Task: estimate the HSE06 (partly with r2SCAN force constants) + T-matrix and Boltzmann transport result for Cd on Ge's site in diamond-cubic Ge (Fd-3m) (charge -2, no free-carrier scattering, 1e20 defects/cm³) (remark: the same calculation in r2SCAN missed its lab check on dopants that give free carriers).
Answer: average inverse relaxation time for phonon-defect scattering at 0.5 THz 0.053 ns⁻¹, average inverse relaxation time for phonon-defect scattering at 1 THz 1.1 ns⁻¹, average inverse relaxation time for phonon-defect scattering at 1.5 THz 31 ns⁻¹, average inverse relaxation time for phonon-defect scattering at 2 THz 120 ns⁻¹, average inverse relaxation time for phonon-defect scattering at 3 THz 64 ns⁻¹ and average inverse relaxation time for phonon-defect scattering at 4 THz 14 ns⁻¹

Task: estimate the HSE06 (partly with r2SCAN force constants) + T-matrix and Boltzmann transport result for P on Ga's site in wurtzite GaN (P63mc) (charge +2, no free-carrier scattering, 1e20 defects/cm³) (remark: the same calculation in r2SCAN missed its lab check on dopants that give free carriers; the defect's scattering is probably a little low).
Answer: average inverse relaxation time for phonon-defect scattering at 1 THz 0.022 ns⁻¹, average inverse relaxation time for phonon-defect scattering at 1.5 THz 0.12 ns⁻¹, average inverse relaxation time for phonon-defect scattering at 2 THz 0.42 ns⁻¹, average inverse relaxation time for phonon-defect scattering at 3 THz 2.7 ns⁻¹, average inverse relaxation time for phonon-defect scattering at 4 THz 15 ns⁻¹ and average inverse relaxation time for phonon-defect scattering at 6 THz 79 ns⁻¹

Q: What does r2SCAN + T-matrix and Boltzmann transport give for W on C's site in 3C-SiC (F-43m) (charge +4, W relaxed off the site, like an interstitial beside a vacancy, no free-carrier scattering, 1e20 defects/cm³) (remark: this method missed its lab check on dopants that give free carriers; the defect's scattering is probably a little low)?
A: The average inverse relaxation time for phonon-defect scattering at 2 THz is 8.7 ns⁻¹, the average inverse relaxation time for phonon-defect scattering at 3 THz is 350 ns⁻¹, the average inverse relaxation time for phonon-defect scattering at 4 THz is 600 ns⁻¹, the average inverse relaxation time for phonon-defect scattering at 6 THz is 360 ns⁻¹, the average inverse relaxation time for phonon-defect scattering at 8 THz is 240 ns⁻¹ and the average inverse relaxation time for phonon-defect scattering at 12 THz is 240 ns⁻¹.

Task: estimate the r2SCAN + T-matrix and Boltzmann transport result for substitutional calcium (Ca_C) in cubic diamond (C) (net charge -1, 1 unpaired e⁻, 1E20 defects/cc, free-carrier scattering omitted) (remark: this method missed its lab check on dopants that give free carriers; leaves out scattering by the defect's spin or reorientation).
Answer: average inverse relaxation time for phonon-defect scattering at 4 THz 240 ns⁻¹, average inverse relaxation time for phonon-defect scattering at 6 THz 290 ns⁻¹, average inverse relaxation time for phonon-defect scattering at 8 THz 240 ns⁻¹, average inverse relaxation time for phonon-defect scattering at 12 THz 75 ns⁻¹, average inverse relaxation time for phonon-defect scattering at 16 THz 150 ns⁻¹ and average inverse relaxation time for phonon-defect scattering at 24 THz 130 ns⁻¹

Task: estimate the r2SCAN + T-matrix and Boltzmann transport result for platinum replacing aluminum (Pt_Al) in wurtzite AlN (charge q = 0, 2S = 3, n_def = 1×10²⁰ cm⁻³) (remark: this method missed its lab check; leaves out scattering by the defect's spin or reorientation).
Answer: average inverse relaxation time for phonon-defect scattering at 2 THz 210 ns⁻¹, average inverse relaxation time for phonon-defect scattering at 3 THz 69 ns⁻¹, average inverse relaxation time for phonon-defect scattering at 4 THz 35 ns⁻¹, average inverse relaxation time for phonon-defect scattering at 6 THz 47 ns⁻¹, average inverse relaxation time for phonon-defect scattering at 8 THz 87 ns⁻¹ and average inverse relaxation time for phonon-defect scattering at 12 THz 110 ns⁻¹

Task: estimate the HSE06 (partly with r2SCAN force constants) + T-matrix and Boltzmann transport result for a vacancy on O's site in beta-Ga2O3 (3-fold O site, two of its bonds to octahedral Ga, q = +2, without phonon-carrier scattering, defect density 1e20 cm⁻³) (remark: the same calculation in r2SCAN missed its lab check on dopants that give free carriers; the defect's scattering is probably a little low; the longest shear waves are probably too slow; a lower structure may have been missed; this charge state may not be the stable one).
Answer: average inverse relaxation time for phonon-defect scattering at 1 THz 2.4 ns⁻¹

Task: estimate the r2SCAN + T-matrix and Boltzmann transport result for bromine replacing oxygen (Br_O) in rock-salt MgO (1×10²⁰ cm⁻³ of defects in the +1 charge state, neglecting phonon-carrier scattering) (remark: this method missed its lab check on dopants that give free carriers; the defect's scattering is probably a little low).
Answer: average inverse relaxation time for phonon-defect scattering at 2 THz 0.67 ns⁻¹, average inverse relaxation time for phonon-defect scattering at 3 THz 3.9 ns⁻¹, average inverse relaxation time for phonon-defect scattering at 4 THz 20 ns⁻¹, average inverse relaxation time for phonon-defect scattering at 6 THz 120 ns⁻¹, average inverse relaxation time for phonon-defect scattering at 8 THz 200 ns⁻¹ and average inverse relaxation time for phonon-defect scattering at 12 THz 240 ns⁻¹

Task: estimate the r2SCAN + T-matrix and Boltzmann transport result for oxygen in an interstitial position (O_i) in c-BAs (neutral, defect concentration 1 × 10²⁰ cm⁻³) (remark: this method missed its lab check; rough, as an atom is too loosely held to be harmonic).
Answer: average inverse relaxation time for phonon-defect scattering at 1.5 THz 14 ns⁻¹, average inverse relaxation time for phonon-defect scattering at 2 THz 0.65 ns⁻¹, average inverse relaxation time for phonon-defect scattering at 3 THz 2.4 ns⁻¹, average inverse relaxation time for phonon-defect scattering at 4 THz 21 ns⁻¹, average inverse relaxation time for phonon-defect scattering at 6 THz 41 ns⁻¹ and average inverse relaxation time for phonon-defect scattering at 8 THz 36 ns⁻¹

Q: What does HSE06 (partly with r2SCAN force constants) + T-matrix and Boltzmann transport give for aluminum replacing zinc (Al_Zn) in B4 ZnO (1×10²⁰ cm⁻³ of defects in the +1 charge state, neglecting phonon-carrier scattering) (remark: the same calculation in r2SCAN missed its lab check on dopants that give free carriers; the defect's scattering is probably a little low)?
A: The average inverse relaxation time for phonon-defect scattering at 1.5 THz is 0.96 ns⁻¹, the average inverse relaxation time for phonon-defect scattering at 2 THz is 2.6 ns⁻¹, the average inverse relaxation time for phonon-defect scattering at 3 THz is 14 ns⁻¹ and the average inverse relaxation time for phonon-defect scattering at 4 THz is 36 ns⁻¹.

Task: estimate the HSE06 (partly with r2SCAN force constants) + T-matrix and Boltzmann transport result for Ge on In's site in zinc-blende InAs (F-43m) (charge +1, no free-carrier scattering, 1e20 defects/cm³) (remark: the same calculation in r2SCAN missed its lab check on dopants that give free carriers; the defect's scattering is probably a little low).
Answer: average inverse relaxation time for phonon-defect scattering at 0.5 THz 0.024 ns⁻¹, average inverse relaxation time for phonon-defect scattering at 1 THz 0.71 ns⁻¹, average inverse relaxation time for phonon-defect scattering at 1.5 THz 12 ns⁻¹ and average inverse relaxation time for phonon-defect scattering at 2 THz 50 ns⁻¹

Q: What does HSE06 (partly with r2SCAN force constants) + T-matrix and Boltzmann transport give for boron replacing gallium (B_Ga) in zinc-blende GaP (neutral, defect concentration 1 × 10²⁰ cm⁻³) (remark: the same calculation in r2SCAN missed its lab check)?
A: The average inverse relaxation time for phonon-defect scattering at 0.5 THz is 0.010 ns⁻¹, the average inverse relaxation time for phonon-defect scattering at 1 THz is 0.17 ns⁻¹, the average inverse relaxation time for phonon-defect scattering at 1.5 THz is 1.0 ns⁻¹, the average inverse relaxation time for phonon-defect scattering at 2 THz is 4.1 ns⁻¹ and the average inverse relaxation time for phonon-defect scattering at 3 THz is 33 ns⁻¹.

Q: What does PBEsol (partly with r2SCAN force constants) + T-matrix and Boltzmann transport give for substitutional zinc (Zn_Si) in diamond cubic Si (Fd-3m) (1×10²⁰ cm⁻³ of defects in the -2 charge state, neglecting phonon-carrier scattering) (remark: the same calculation in r2SCAN missed its lab check on dopants that give free carriers)?
A: The average inverse relaxation time for phonon-defect scattering at 1 THz is 0.15 ns⁻¹, the average inverse relaxation time for phonon-defect scattering at 1.5 THz is 1.1 ns⁻¹, the average inverse relaxation time for phonon-defect scattering at 2 THz is 7.8 ns⁻¹, the average inverse relaxation time for phonon-defect scattering at 3 THz is 130 ns⁻¹, the average inverse relaxation time for phonon-defect scattering at 4 THz is 98 ns⁻¹ and the average inverse relaxation time for phonon-defect scattering at 6 THz is 81 ns⁻¹.

Task: estimate the r2SCAN + T-matrix and Boltzmann transport result for Li on Ga's site in zinc-blende GaAs (F-43m) (charge -2, no free-carrier scattering, 1e20 defects/cm³) (remark: this method missed its lab check on dopants that give free carriers; the defect's scattering is probably a little low; the change in the bonds probably reaches beyond the atoms calculated).
Answer: average inverse relaxation time for phonon-defect scattering at 0.5 THz 0.057 ns⁻¹, average inverse relaxation time for phonon-defect scattering at 1 THz 1.1 ns⁻¹, average inverse relaxation time for phonon-defect scattering at 1.5 THz 11 ns⁻¹, average inverse relaxation time for phonon-defect scattering at 2 THz 50 ns⁻¹, average inverse relaxation time for phonon-defect scattering at 3 THz 47 ns⁻¹ and average inverse relaxation time for phonon-defect scattering at 4 THz 53 ns⁻¹

Q: What does HSE06 (partly with r2SCAN force constants) + T-matrix and Boltzmann transport give for chromium replacing silicon (Cr_Si) in zinc-blende GeSi (ordered supercell, q = 0, 2 unpaired spins, defect density 1e20 cm⁻³) (remark: the same calculation in r2SCAN missed its lab check; leaves out scattering by the defect's spin or reorientation; from a small supercell, whose images affect the defect strongly; the real, disordered material conducts heat much less well)?
A: The average inverse relaxation time for phonon-defect scattering at 0.5 THz is 0.034 ns⁻¹, the average inverse relaxation time for phonon-defect scattering at 1 THz is 0.63 ns⁻¹, the average inverse relaxation time for phonon-defect scattering at 1.5 THz is 5.3 ns⁻¹, the average inverse relaxation time for phonon-defect scattering at 2 THz is 180 ns⁻¹, the average inverse relaxation time for phonon-defect scattering at 3 THz is 97 ns⁻¹ and the average inverse relaxation time for phonon-defect scattering at 4 THz is 76 ns⁻¹.

Q: What does r2SCAN + T-matrix and Boltzmann transport give for Cu on Al's site in alpha-Al2O3 (R-3c) (charge -2, Cu relaxed off the site, no free-carrier scattering, 1e20 defects/cm³) (remark: this method missed its lab check on dopants that give free carriers; the defect's scattering is probably a little low)?
A: The average inverse relaxation time for phonon-defect scattering at 2 THz is 1.5 ns⁻¹, the average inverse relaxation time for phonon-defect scattering at 3 THz is 78 ns⁻¹, the average inverse relaxation time for phonon-defect scattering at 4 THz is 140 ns⁻¹, the average inverse relaxation time for phonon-defect scattering at 6 THz is 97 ns⁻¹, the average inverse relaxation time for phonon-defect scattering at 8 THz is 140 ns⁻¹ and the average inverse relaxation time for phonon-defect scattering at 12 THz is 180 ns⁻¹.

Q: What does PBEsol (partly with r2SCAN force constants) + T-matrix and Boltzmann transport give for Y on In's site in bixbyite In2O3 (Ia-3) (C2-symmetric In site, neutral, 1e20 defects/cm³) (remark: the same calculation in r2SCAN missed its lab check)?
A: The average inverse relaxation time for phonon-defect scattering at 0.5 THz is 0.0037 ns⁻¹, the average inverse relaxation time for phonon-defect scattering at 1 THz is 0.053 ns⁻¹, the average inverse relaxation time for phonon-defect scattering at 1.5 THz is 0.25 ns⁻¹, the average inverse relaxation time for phonon-defect scattering at 2 THz is 0.81 ns⁻¹, the average inverse relaxation time for phonon-defect scattering at 3 THz is 3.7 ns⁻¹ and the average inverse relaxation time for phonon-defect scattering at 4 THz is 4.4 ns⁻¹.